manganese(II) chromate (MnCrO4) (Cmcm, orthorhombic), 600 K by r²SCAN+U → 50% thermal conductivity accumulation frequency at 100 nm grain size 87 cm^-1, 90% thermal conductivity accumulation frequency at 100 nm grain size 195 cm^-1